non-crystalline Ga-Zn oxide of metal composition Ga:Zn = 1:1, O atom (bonded to 1 Ga and 2 Zn; to 1 Ga and 3 Zn without the defect; 2.85 Å from the defect) at interstitial H (charge -1; as H on metal; nearest metals Zn at 1.7 Å, Zn at 1.8 Å, Zn at 2.3 Å, Zn at 2.4 Å and Zn at 2.7 Å) | r²SCAN (remark: not checked against measurements; a learned potential made the glass; usually not the lowest form at this charge; includes a lasting rearrangement of the glass; without the cell's charged background, about 0.2 eV higher per unit of positive charge; with the core hole its sign may differ) | O 1s BE shift (initial state only) vs. mean O BE of the defect-free film: -0.55 eV | initial-state O 1s core-level binding energy shift relative to the same atom in the defect-free structure: -0.47 eV
β-Si3N4(0001) with 6.0 OH and 6.0 NH per nm², C atom (in C16H40N4Ta, which has no bond to the surface; bonded to 3 H and C; one of 9 alike) of reacted Ta(NtBu)(NEt2)3 (turned into C16H40N4Ta (with H from the slab, with no bond to the surface)), coverage 0.67 per nm² | HSE06 ΔSCF on r2SCAN+rVV10 geometries (remark: its lab check passed, but had no case like this; the surface is metastable, as it has a lower form; other products may be lower) | C 1s binding energy (referenced to the vacuum level of the adsorbate-free surface, calibrated to one measured line): 290.86 eV
non-crystalline In-Ga oxide of metal composition In:Ga = 2:1, O atom (neighbours Ga at 1.80 Å (which has 4 O), Ga at 1.85 Å (4 O), In at 2.24 Å (6 O); 1.92 Å from the defect) at an O vacancy (charge +2; the missing O was bonded to 3 Ga; nearest metals Ga at 2.2 Å, Ga at 2.5 Å, Ga at 2.6 Å, Ga at 2.8 Å and Ga at 3.1 Å) | r2SCAN with a full core hole (remark: such values missed their lab check; a learned potential made the glass; the structure isn't a minimum in HSE06) | E<sub>onset</sub>(with defect) − E<sub>onset</sub>(without defect) for the same atom's O K-edge absorption: 0.80 eV | defect-induced shift of the same atom's O K-edge absorption centroid: 0.27 eV
F impurity in a Σ3 [1-10](112) symmetric tilt boundary of FCC Cu, substitutional solute on the Cu site, 1.6 atoms nm⁻² | LAK + Landauer transport (remark: the same calculation in r2SCAN missed its lab check on pure metals' clean boundaries; may not be converged) | solute-induced increase in specific grain boundary resistance: 0.158 fΩ m² | area-specific resistance: 0.267 fΩ m² | average electron reflection coefficient: 23.1 % | G/A (Landauer): 0.8651 ×10¹⁵ S/m²
atomic N adsorbed on bare Ru(10-10), coverage 1.09 per nm² | vdW-DF2 | d<sub>min</sub>(N_ads-Ru_surf): 1.94 Å
amorphous In-Zn oxide (In:Zn = 1:1), O atom (bonded to 3 In and 1 Zn; 3.46 Å from the defect) at an O vacancy (charge 0; the missing O was bonded to 1 In and 2 Zn; nearest metals In at 1.2 Å, Zn at 1.8 Å, Zn at 1.8 Å, In at 3.4 Å and Zn at 3.5 Å) | LAK on r2SCAN geometries (remark: such values missed their lab check; a learned potential made the glass) | ¹⁷O QCC (C_Q): -2.45 MHz
wurtzite GaN [P63mc], Li on Ga's site next to Zn on Ga's site, net spin 1 μB at charge -2 and 0 μB at charge -3 | HISS (remark: the pair isn't bound at some charges) | configuration coordinate displacement ΔQ for the -2/-3 transition: 1.88 amu^½ Å | largest shift in atomic position between the relaxed -2 and -3 charge states: 0.19 Å
HfZrO<sub>4</sub> [P-1], Ag at the Zr position, ordered alloy | r2SCAN with HSE06 band edges (remark: such peaks were too low in GaN) | peak emission energy E<sub>em</sub> for hole capture at charge -3 (if radiative): 2.07 eV
reaction CoCp(CO)2* → CoCp(CO)* + CO* on Co/Si-terminated CoSi(100) precovered with 20.5 Co per nm², surface cell area 1.56 nm² | optB88-vdW//rev-vdW-DF2 (remark: the same calculation in rev-vdW-DF2 missed its lab check on clean surfaces' barriers; a pose with a barely broken bond is lower; an adsorbate's ring lies on the surface, and has nearly left its metal; an adsorbed state may be short-lived; it may split as it lands; no saddle was found on the path) | top of the proposed energy profile, referenced to the adsorbed reactant: 0.01 eV
Be on W's site in amorphous W2C, mean over sites | RPBE on r2SCAN geometries (remark: not checked against measurements; a learned potential made the glass; sites were chosen for an easy hop of the host's atom) | hopping barrier to a neighbouring vacant W site: 0.34 eV
Pt(111)-electrode/monoclinic HfO<sub>2</sub>(010)/Pt(111)-electrode structure, Hf atom (bonded to 6 O at 2.01 to 2.23 Å and 1 Pt at 3.43 Å; 2.2 Å from the defect's centre; 2.6 Å into the monoclinic HfO2(010) from the electrode's outer plane) at an O vacancy (4.1 Å into the monoclinic HfO2(010) from the electrode's outer plane) in a stack | r2SCAN ΔSCF (remark: atoms' shifts narrowly missed their lab check; one small model of the interface; atoms move off their sites; the defect has rebonded away from its first site; the frozen core made Hf's shifts 21% too large in test molecules) | defect-induced shift in the Hf 4f binding energy of the same atom: 0.32 eV
amorphous In-Ga-Zn oxide (In:Ga:Zn = 2:1:3), In atom (with a share of the trapped electrons; neighbours O at 2.14, 2.21, 2.33 and 2.36 Å; nearest metal Ga at 2.86 Å; 1.87 Å from the defect) at an O vacancy holding one H (charge -1; as H on metal; the missing O was bonded to 2 In and 1 Ga; nearest metals In at 1.9 Å, Ga at 1.9 Å, In at 2.4 Å, Zn at 2.6 Å and Zn at 3.3 Å) | LAK ΔSCF on r2SCAN geometries (remark: not checked against measurements; a learned potential made the glass; it may ionize in a larger cell; metals trap two of the electrons, and in HSE06 such forms are almost never as stable as charge +1; without the cell's charged background, about 0.2 eV higher per unit of positive charge) | In 3d binding energy relative to the average for indium in the defect-free film: -0.36 eV